DFT results

r2SCAN+rVV10 gives Fm-3m NaBr (100) on F-43m CuBr (110) an ideal work of separation of 0.126 J m-2, a minimum distance across the interface d_min of 2.47 angstrom and an interface dipole barrier of -0.684 eV.